DFT results

## full-Heusler ScPd2Sn, r2SCAN-optimized geometry
LAK results
G/A (ballistic) across (001): 0.501 ×10¹⁵ S/m²
G/A (ballistic) across (110): 0.544 ×10¹⁵ S/m²
G/A (ballistic) across (111): 0.565 ×10¹⁵ S/m²

## wurtzite aluminum nitride, C_{i}, charge -2, Cs symmetry, local vibrational mode: the 2nd highest of 2
HSE06 at r2SCAN's lattice results
remark: may lie within the host's longitudinal optical band
ω_harm: 914 1/cm